{"formula": "extra O atom at an interstitial site near the amorphous La2O3/amorphous SiO2 interface", "case": "distance to interface 1 = 1.8 Å, in a-La2O3, CN(La) = 4 at q = +2, CN(La) = 4 at q = -2", "xc": "DFT-HSE06", "remark": "one site in one model; the defect moves or rebonds away from this site; this method missed its lab check", "isotropic hyperfine coupling constant A_iso of the 17O nucleus with the most spin density, charge state +1 [MHz]": -77.6}
{"formula": "near-interface Zn_Hf in an a-HfO2/a-InGa3Zn2O8 stack", "case": "distance to interface 2 = 1.3 Å, in a-HfO2, O coordination number 6", "xc": "DFT-HSE06", "remark": "one site in one model; this method missed its lab check", "isotropic hyperfine coupling constant A_iso of the 17O nucleus with the most spin density, charge state -1 [MHz]": -44.7}